{"formula": "K₆Pd₃Br₄Cl₈", "sg": "Amm2, #38", "xc": "r2SCAN+rVV10", "calculated smallest direct gap [eV]": 1.37}
{"formula": "NaSrI₂Br", "sg": "P2₁/m, #11", "xc": "r2SCAN+rVV10", "calculated bandgap energy [eV]": 4.4}
{"formula": "Sr₂Pt₆GaGe", "sg": "C2/m, #12", "xc": "r²SCAN", "worst-axis ρ_0λ [×10⁻¹⁶ Ω m²]": 41.6}
{"formula": "Fe₆OF₁₁", "sg": "Amm2, #38", "xc": "r2SCAN+U", "average electron effective mass [m_e]": 46.00}
{"formula": "K₂Pd₂US₄", "sg": "C2/m, #12", "xc": "HSE06", "calculated smallest direct gap [eV]": 0.32}
{"formula": "Sc₂Fe₃Ru", "sg": "R3̄m, #166", "xc": "r²SCAN", "shortest Fe–Fe distance [angstrom]": 2.50, "NN Fe–Ru separation [angstrom]": 2.54, "NN Sc–Ru separation [angstrom]": 2.94}
{"formula": "Am₂SnS₅", "sg": "Pbam, #55", "xc": "HSE06", "calculated bandgap energy [eV]": 0.3}
{"formula": "Li₇Mg", "sg": "Fm3̄m, #225", "xc": "r²SCAN", "real part of the dielectric constant at a wavelength of 633 nm": -10, "ε_2 at 633 nm": 1.9}
{"formula": "LaMgGa₂Al", "sg": "I4̄m2, #119", "xc": "r²SCAN", "ΔE_f [eV/atom]": -0.6}
{"formula": "Ti2MoS4", "sg": "C2/m", "xc": "r²SCAN", "volume per atom [Å3/atom]": 17}
{"formula": "Mg₇Ag", "sg": "I4/mmm, #139", "xc": "r²SCAN", "occupation n_4d per Ag atom": 9.9, "normalized first moment of the occupied Ag 4d projected density of states about E_F [eV]": -5.27}
{"formula": "Pb(O2)Br2", "sg": "C2/m", "xc": "r2SCAN+rVV10", "hole effective mass along [100] [m_e]": 2.0, "hole effective mass along b [m_e]": 2.8, "hole effective mass perpendicular to the ab plane [m_e]": 27}
{"formula": "Li₄Dy₃BiS₈", "sg": "R3̄m, #166", "xc": "r²SCAN", "electron effective mass for density of states calculations [m_e]": 0.95, "effective conduction band density of states (300 K) [per cm³]": 2.3e+19, "energy separation to the next conduction band [eV]": 0.00, "effective mass (holes) [m_e]": 0.74, "density of states effective mass of holes [m_e]": 2.2, "effective density of states in the valence band at 300 K [per cm³]": 8e+19}
{"formula": "TiPtAl", "sg": "P6₃/mmc, #194", "xc": "r²SCAN", "volume per atom [Å3/atom]": 15}
{"formula": "CaAcSnN₃", "sg": "Pmmn, #59", "xc": "r²SCAN", "distance to the convex hull [meV atom⁻¹]": 20, "crystal binding energy relative to isolated atoms [eV/atom]": 4.69, "density ρ [g/cm3]": 7.13, "formation enthalpy with spin-orbit coupling [eV/atom]": -0.810}
{"formula": "La₅Ag₂Au", "sg": "I4/mcm, #140", "xc": "r²SCAN", "volume per atom [Å3/atom]": 30}